interstitially incorporated Ga in amorphous Ta₃₆Si₁₄N₅₀, relaxation started from the biggest holes in the network, averaged over sites
functional: r²SCAN
remark: not checked against measurements; a learned potential made the glass; the glass settled further at some sites
solution energy relative to bulk Ga: 0.93 eV

the gas-phase reaction MoF6 + NH3 → MoF5(NH2) + HF
functional: transition-state theory on ωB97M(2)//PBE0-D3(BJ)
remark: not checked against measurements; the barrier from the reactants' complex may be much higher
log10 of the reaction frequency per molecule (s⁻¹) in 100 Pa of co-reactant at 200 °C: -6.0
log10 of the reaction frequency per molecule (s⁻¹) in 100 Pa of co-reactant at 300 °C: -4.5
log10 of the reaction frequency per molecule (s⁻¹) in 100 Pa of co-reactant at 400 °C: -3.3

rutile TiO2 with 2 Ga for Ti and 1 O vacancy in 12 formula units, lowest arrangement found, stress-free, space group Pmm2, the ideal rutile cell's axes a ≤ b
functional: GGA-PBEsol
remark: not checked against measurements; its symmetry isn't settled
a: 4.594 angstrom
cell length b: 4.594 angstrom
unit cell parameter c: 2.950 angstrom
cell volume per formula unit: 31.12 Å^3
maximum deviation from 90° of the angles between lattice vectors: 1.4 °

the gas-phase dissociative electron attachment e⁻ + Si(CH2tBu)F3 → SiF3⁻ + CH2tBu
functional: ωB97M-V//ωB97X-D3(BJ)
remark: not checked against measurements
thermodynamic energy threshold E_thr at 0 K: 1.77 eV

interstitially incorporated Cu in amorphous Ni₆₀Nb₄₀, relaxation started from the biggest holes in the network, averaged over sites
functional: PBEsol on r2SCAN geometries
remark: the same calculation in r2SCAN missed its lab check; a learned potential made the glass; other atoms move most in some hops; single hops understate the barrier to diffusion
activation energy of the lowest-barrier elementary jump: 1.22 eV

dissociation of adsorbed C₂H₂ into 2 adsorbed CH on Ir(111) at a Si precoverage of 16.5 nm⁻², surface cell area 1.03 nm²
functional: RPBE//rev-vdW-DF2
remark: the surface itself rearranges; the layer rearranges into a lower form than its reference; the layer has a lower arrangement that the search missed; the layer is metastable
Ea,rev (from separately adsorbed products): 2.92 eV

hexagonal gallium mononitride (GaN) [P6₃mc], As solute atom at an N lattice site near the I2 SF on (0001), charge state 0
functional: PBEsol on r2SCAN geometries
remark: not checked against measurements
ΔE_seg (site adjacent to the fault plane, nearest position, negative = segregation favored): -0.082 eV

the reaction cyclo[C(CH2CH3)(O)CHCHCHCH]* → cyclo[C(CH2CH3)(O)CHCCHCH]* + H* on Rh(211)
functional: harmonic transition-state theory on r2SCAN+rVV10//rev-vdW-DF2
remark: the same calculation in rev-vdW-DF2 missed its lab check on barriers; the slab's lower magnetic state isn't used
decadic logarithm of the forward rate coefficient in s⁻¹ at 200 °C: 6.7
decadic logarithm of the forward rate coefficient in s⁻¹ at 300 °C: 7.8
decadic logarithm of the forward rate coefficient in s⁻¹ at 400 °C: 8.6
log10 of the site-normalized backward rate constant in s⁻¹ at unit coverages, 300 °C: 6.8

alpha-trisilicon tetranitride, Ptᵢ defect
functional: DD-RSH-CAM
remark: a lower state may be missing; spin-orbit coupling matters here, and is left out; less sure for a partly filled d or f shell; a charge may not be stable; the carriers may be the host's own; this method missed its lab check
(3+/2+) triple donor level above the valence band: 0.08 eV
(3+/2+) triple donor level below the conduction band: 7.17 eV

non-crystalline SiO₂ with 4.1 surface OH groups per square nanometer, reaction Ru(tmm)(CO)3 → Ru(tmm)(CO)2* + CO (Ru(tmm)(CO)3 = tricarbonyl(trimethylenemethane)ruthenium) at a full inhibitor layer of benzotriazole (bound by benzotriazole + OH* → C6H4N3* + H2O; 2.1 per nm²), less one molecule per cell,, A = 1.45 nm², P = 10 Pa
functional: transition-state theory on optB88-vdW//r2SCAN+rVV10
remark: not checked against measurements; a lower path may exist; from a constrained structure, not a true saddle; one patch of a glass that a learned potential made; the reference layer relaxed to a lower form; the slab has a lower form; with estimated vibrations
log10 k_fwd (k_fwd in s⁻¹, adsorbed reactant) at 250 °C: -8.2

non-crystalline Al₂O₃ with 7.2 surface OH groups per square nanometer, reaction OH* + aniline → NHPh* + H2O, 1.11 nm² supercell
functional: optB88-vdW//r2SCAN+rVV10
remark: not checked against measurements; one patch of a glass that a learned potential made; the slab has a lower form
adsorbed-product state energy with respect to the isolated reactants: -0.40 eV
ΔE_rxn (separated reactants → separated products): 0.21 eV
energy required to desorb the gaseous product: 0.60 eV

the gas-phase dissociation GaCl2(SMe)⁻ → GaCl(SMe)⁻ + Cl
functional: ωB97M-V//ωB97X-D3(BJ)
remark: not checked against measurements
dissociation energy at 0 K: 3.09 eV

SiF₂I₂ on the Si-terminated (111) surface of NiSi₂
functional: rev-vdW-DF2
remark: this method missed its lab check on binding energies
harmonic Gibbs free energy of adsorption at 10 Pa and 200 °C: 0.83 eV
harmonic Gibbs free energy of adsorption at 10 Pa and 300 °C: 1.09 eV
harmonic Gibbs free energy of adsorption at 10 Pa and 400 °C: 1.35 eV

trisilylamine adsorbed on Mo(110), with half a layer of O in threefold hollows (2×1), molecular adsorption, coverage 0.89 nm⁻²
functional: r2SCAN+rVV10
remark: at best metastable, as a reacted form is lower in r2SCAN+rVV10
shortest adsorbate–surface H–Mo distance: 1.98 angstrom
largest adsorption-induced change in Si-H bond length: 0.071 angstrom
largest adsorption-induced change in Si-N bond length: 0.021 angstrom

e + MoClI → I + MoCl+ + 2e (dissociative ionization, gas phase)
functional: PBE0-D3(BJ)//ωB97X-D3(BJ)
remark: not checked against measurements; includes a large, rough spin-orbit shift
thermodynamic energy threshold E_thr at 0 K: 10.80 eV

CH₂OH* → CHOH* + H* on Co(0001)
functional: RPBE//rev-vdW-DF2
remark: not checked against measurements
ΔEr (each adsorbed species calculated separately): -0.21 eV

hydroxylated (1̄11) face of monoclinic-phase ZrO₂ bearing 4.5 bridging OH groups per square nanometer, O atom (in C5H6OZr; bonded to H and Zr, and to Zr of the surface) of the adsorbed product of the step (O)2Zr(C5H5)(NMe2)* + H2O → (O)2Zr(C5H5)(OH)* + HNMe2 (earlier: ZrCp(NMe2)3 binds at O-H and loses NMe2 as HNMe2, then the grafted group loses NMe2 as HNMe2 to another O-H), surface coverage 0.75 nm⁻²
functional: PBEsol ΔSCF on r2SCAN+rVV10 geometries
remark: its lab check passed, but had no case like this; the product may have lower forms
BE(O 1s) relative to E_vac of the surface prior to adsorption (single-line experimental calibration): 535.87 eV
binding energy offset of the oxygen 1s photoemission peak from the substrate's own peak: 1.04 eV

an adatom of H on free-standing monolayer antimonene (buckled honeycomb)
functional: HSE
preferred charge state when the Fermi level lies at the middle of the band gap: 0.00 e
maximum stable charge state: 1 e
lowest stable charge state: -1 e

bixbyite diindium trioxide, Hᵢ-C_O complex, charge -1, atom: In with 1 C at 2.15 Å and 5 O at 2.20 to 2.28 Å, 2.2 Å from the defect
functional: HSE06 ΔSCF on r2SCAN geometries
remark: such values missed their lab check, which had only other elements
ΔEB(In 3d) relative to the same site in the perfect lattice: -0.78 eV
In 3d XPS chemical shift vs. the mean of all indium sites in the defect-free crystal: -0.76 eV

pseudomorphic Fe on Pt(100), 1 monolayer
functional: r2SCAN+rVV10
work function Φ: 4.51 eV
minimum first-layer–substrate Pt distance: 2.61 angstrom
Bader atomic charge averaged over the first layer: 0.48 e
abs(ms) per atom in the topmost layer, Hirshfeld partitioning: 3.24 μ_B
d-band center of the top layer relative to the Fermi level: -1.47 eV

tetragonal copper dialuminide (CuAl₂) [I4/mcm], off-center Zr on the Al site
functional: GGA-PBEsol
remark: not checked against measurements; a host atom left its site as it relaxed
E_f − E_f,min for Zr sites, Cu-rich limit bounded by zero native defect formation energy: 0.00 eV
E_f − E_f,min for Zr sites, Al-rich limit bounded by zero native defect formation energy: 0.00 eV
formation energy relative to the most stable Zr site, at the midpoint of the chemical potential range: 0.00 eV

amorphous InGaZnO4, O atom (bonded to 4 In; 2.58 Å from the defect) at interstitial H (charge +1; as a hydroxyl; nearest metals In at 2.4 Å, In at 2.7 Å, Zn at 2.8 Å, Ga at 2.8 Å and In at 2.9 Å)
functional: r²SCAN
remark: not checked against measurements; a learned potential made the glass; without the cell's charged background, about 0.2 eV higher per unit of positive charge; with the core hole its sign may differ
ΔEB(O 1s, initial state) with respect to the pristine-film O average: 0.31 eV
O 1s BE shift (initial state only, same atom, defective minus pristine): 0.02 eV

isolated Mn(ads) at step B (triangular microfacet) of Cu(111)
functional: transition-state theory on r2SCAN+rVV10
remark: this method missed its lab check on barriers
hopping rate per path for step descent at 25 °C: 2200 s⁻¹
hopping rate per path for step descent at 100 °C: 140000 s⁻¹
hopping rate per path for step descent at 250 °C: 1.5e+07 s⁻¹
hopping rate per path for step descent at 400 °C: 2.1e+08 s⁻¹

δ-Ni₃Sb, in the setting with a < b
functional: TASK
remark: not checked against measurements
SF, summed over both spins: 35.7 Å⁻²
average Fermi velocity: 4.72 ×10⁵ m/s
density of states at the Fermi level: 0.678 states/(eV atom)

A-type lanthanum sesquioxide, Al_La defect, charge -1, spin 1/2, about Cs symmetry, nucleus: La with 7 O at 2.34 to 2.88 Å, 3.74 Å from the atom with the most spin
functional: PBEsol on HSE06 geometries
remark: the cell is far too small for this state
spin-up minus spin-down electron count in the atom's Voronoi cell: 0.100 electrons

Pt [Fm-3m], in tension along [110], other stresses relaxed
functional: RPBE
remark: the same calculation in r2SCAN missed its lab check; sensitive to the electronic smearing
ideal tensile strength σ_ideal at the first Cauchy stress maximum: 1.97 GPa

monoclinic hafnium zirconate (HfZrO₄) [P2₁], B_O defect, ordered alloy, lattice site 2a, coordination shell Zr ×2, Hf ×1, O ×1 at avg. 2.21 Å
functional: DD-RSH-CAM
remark: a further charge may be stable
most positive stable charge state: 3 e
minimum stable charge state: -3 e

clean C54-TiSi₂(001), tricarbonyl(trimethylenemethane)ruthenium adsorbed on a full inhibitor layer of trimethoxy(propyl)silane (bound by Si(nPr)(OMe)3 → SiC5H13O2* + CH3O*; 1.3 per nm²), less one molecule per cell,, A = 1.57 nm², P = 10 Pa
functional: transition-state theory on r2SCAN+rVV10
remark: not checked against measurements; the slab has a lower form; with estimated vibrations
log10(θ) at adsorption-desorption equilibrium for the intact molecule, 250 °C, reactions ignored: 0.0

hexagonal osmium (Os) [P6₃/mmc], freestanding 3.09-nm-thick (101̄0)-oriented thin film, 26-atomic-layer slab, Os-terminated on both sides with an unrelaxed first interlayer spacing of 0.79 Å
functional: PBEsol + non-self-consistent spin-orbit coupling on rescaled r2SCAN geometries
remark: functionals differ widely on its moments
density of states at the Fermi level: 0.716 states/(eV atom)

F⁻ formation from gaseous HfHF₃ by electron-induced ion-pair dissociation, leaving HfHF₂⁺
functional: PBE0-D3(BJ)//ωB97X-D3(BJ)
remark: not checked against measurements
thermodynamic energy threshold E_thr at 0 K: 11.45 eV

orthorhombic titanium monosilicide (TiSi) [Pnma], site-exchange disorder, long-range order parameter S = 0.50, with 1 fully ordered and 0 fully disordered, static lattice, directionally averaged
functional: PBEsol + Kubo-Greenwood
remark: not checked against measurements; run without spin, though such a defect may be magnetic; the lattice partly rebuilt itself on relaxing; a cell changed shape, which a film might not allow
residual electrical resistivity: 187 uOhm cm

two-atom system of uncharged Na and Ge in free space, putative electronic ground state
functional: scalar-relativistic r2SCAN
energy of the second-lowest electron configuration found relative to the lowest at r = 1.6 Å: 0.50 eV
energy of the second-lowest electron configuration found relative to the lowest at r = 1.8 Å: 0.96 eV
energy of the second-lowest electron configuration found relative to the lowest at r = 2.4 Å: 0.90 eV